First-principles data

crystal; symmetry; case; functional; remark; result
amorphous InGaZnO_x (In/Ga/Zn molar ratio 1/4/1); -; "H atom (of a hydroxyl; nearest O at 0.961 and 2.34 Å; its O has Zn at 1.96 Å (which has 4 O), Ga at 2.12 Å (5 O), In at 2.52 Å (6 O)) at interstitial H (charge -1; as a hydroxyl; nearest metals Ga at 2.4 Å, Zn at 2.4 Å, Ga at 2.5 Å, Ga at 2.5 Å and In at 2.8 Å)"; LAK on r2SCAN geometries; "such values missed their lab check, which had only other elements; a learned potential made the glass; metals trap two of the electrons, and in HSE06 such forms are almost never as stable as charge +1"; "quadrupole coupling C_Q of ²H 0.314 MHz; field-gradient asymmetry η 0.07"
an adlayer of EtCp on Al-terminated Ni2Al3(10-11); -; 1.93 nm² cell; rev-vdW-DF2; not checked against measurements; mean formation energy per adsorbate (4.1 per nm², against CH4(g) and H2(g)) 6.21 eV
cubic ordered In0.25Al0.75P; P-43m; W substituting for In, alloy with an ordered atomic arrangement; DD-RSH-CAM; -; "zero phonon line (hole capture at charge 0) 1.60 eV; relaxation energy (hole capture at charge 0) 0.20 eV; mean phonon energy (hole capture at charge 0) 41 meV; lower bound on the Huang Rhys factor (hole capture at charge 0) 4.8; classical barrier to nonradiative capture (hole capture at charge 0) 2.47 eV; emission peak if radiative (hole capture at charge 0) 1.40 eV"
gaseous RuH(Me-amd)2I(CO); -; Me-amd: N,N'-dimethylacetamidinate; ωB97X-D3(BJ); -; dipole moment 5.91 D
bixbyite In2O3; Ia-3; In vacancy defect complexed with Mo substituting for In, In sites with 6 O ligands, mean bond length 2.18 Å, and 6 O ligands, mean bond length 2.19 Å, net spin moment 1 μB when the charge is +1 and 0 μB when it is 0; HSE; "one charge is never the lowest (negative U); such energies were too low in their lab check"; "vertical emission energy if radiative (electron capture at charge +1) 0.41 eV; vertical photoionization energy (electron release from charge 0) 2.51 eV"
In-Ga-O in the amorphous phase (In:Ga at. ratio 2:1); -; "H atom (of a hydroxyl; nearest O at 0.972 and 2.20 Å; its O has In at 2.12 Å (which has 6 O), Ga at 2.17 Å (6 O), In at 2.52 Å (4 O)) at interstitial H (charge -1; as a hydroxyl; nearest metals In at 2.5 Å, Ga at 2.7 Å, In at 2.8 Å, In at 2.8 Å and Ga at 2.9 Å)"; LAK on r2SCAN geometries; "such values missed their lab check, which had only other elements; a learned potential made the glass; it may ionize in a larger cell; metals trap two of the electrons, and in HSE06 such forms are almost never as stable as charge +1; includes a lasting rearrangement of the glass"; "quadrupole coupling C_Q of ²H 0.280 MHz; field-gradient asymmetry η 0.03"
isolated slab with 8 metal-atom layers built from bulk ferroelectric Pca21 Hf0.5Zr0.5O2 in the (101) orientation; -; polar along c, Hf and Zr ordered in alternate layers, after adsorption of 3 HCl on each face of the 37 Å² cell; r2SCAN+rVV10; "not checked against measurements; includes the effect of the field from its faces' net charge; it may have no barrier to the lower form; only metastable"; "excess energy per surface area (mean of both faces, relative to the crystal and free HCl at 0 K) 0.088 J/m²; energy relative to the bulk monoclinic (P21/c) phase and free HCl at 0 K 63.9 meV per cation; energy above the lowest structure found for this film 108 meV per cation"
reaction cyclo[C(CH3)(NCH3)N(CH3)SiH2]* → SiH2N(C(CH3)(NCH3))(CH3)* on Ni/Si-terminated NiSi(010) (axes b < a < c); -; -; rev-vdW-DF2; "the barrier may be far too high, as the path may not begin at the reactant's lowest pose; the path may not begin at the reactant's pose"; "C-Si distance in the transition state (breaking bond) 2.14 Å; magnitude of the transition state's imaginary frequency (rigid slab) 327 cm-1; net Bader charge on the adsorbate in the transition state -0.88 e; zero-point correction to the forward barrier -0.02 eV"
bare Ir(111) surface; -; "N atom (bonded to 2 C and Ta, and to Ir of the surface; one of 2 alike) of intact adsorbed Ta(NtBu)(NEt2)3, coverage = 0.63/nm2"; PBEsol ΔSCF on r2SCAN+rVV10 geometries; not checked against measurements; core-level N 1s binding-energy shift (relative to N bonded to 2 C and Ta in gaseous Ta(NtBu)(NEt2)3, after adding the adsorbate-free surface's work function) 0.87 eV
gaseous RuH(cyclo[NSiH2NHSiH2])(acac)2(CO); -; acac: acetylacetonate; ωB97X-D3(BJ); a species has a lower, rearranged form; dipole moment 0.56 D
Ge(110), with one F on each top Ge atom; -; "etch step (*Ge)GeF3 + *Ge-F → *Ge + *Ge + GeF4(g) (GeF4 leaving, with a neighbour's F; once the site has reacted with 2 F2), 1.36 nm² cell"; rev-vdW-DF2//r2SCAN+rVV10; "not checked against measurements; may include the relief of strain in an etched pit; other bonds change too"; reaction energy (to the adsorbed products, before desorption) 0.55 eV
baddeleyite (O2Zr); -; Nb substituting for Zr complexed with N substituting for O, most stable geometry for each charge state; r²SCAN; not checked against measurements; "relaxation volume (charge -1, Fermi level at the valence band top) 1.6 Å³; relaxation volume (charge -1, Fermi level at the conduction band bottom) 1.4 Å³"
neutral hydrolysis of the Ti–N bond of TiF3-NHTi(OH)3 (a model cluster for the oxidized titanium nitride surface) in water; -; hydrolysis pathway, in pure water, 3 extra water molecules treated explicitly; ωB97M-V/SMD//B3LYP-D4; "this method missed its lab check; includes the metal's uptake of water; the metal may hold too few waters; forms with a further bridge, which can be much lower, were left out"; "electronic energy of the reactant complex relative to the separated reactants -163.4 kJ/mol; electronic energy of the transition state relative to the separated reactants (Ti-N breaks) -121.3 kJ/mol; electronic energy of the product complex relative to the separated reactants -212.5 kJ/mol"
gas-phase dissociative electron attachment e⁻ + Se(NEt2)(OH) → Se(OH)⁻ + NEt2; -; -; PBE0-D3(BJ)//ωB97X-D3(BJ); not checked against measurements; thermochemical threshold energy at 0 K 0.48 eV
initially clean TiN(100) after adsorption of 11.2 S atoms per nm²; -; reaction 1/2 S2(g) → S(surface), 0.71 nm² slab cell; rev-vdW-DF2//r2SCAN+rVV10; "not checked against measurements; a rebuilt layer, which a real surface needn't reach"; "mean reaction energy (from zero up to this coverage) -1.07 eV; mean reaction energy (from 8.4 per nm² up to this coverage) -0.83 eV"
reconstructed β-Si3N4(0001) without any termination; -; one impact of a neutral 25 eV Ne atom, normal incidence, aim offset 0.1 Å from the highest Si atom, miss distances 0.10 Å from Si 0.6 Å under the top and 1.66 Å from N at the top, slab 0 K, depth below the host's highest atom, negative above; r2SCAN molecular dynamics; one trajectory, not a mean; "depth of the projectile (at 35.7 fs) -1.09 Å; depth of the projectile (at 45.1 fs) -1.67 Å; depth of the projectile (at 54.4 fs) -2.26 Å"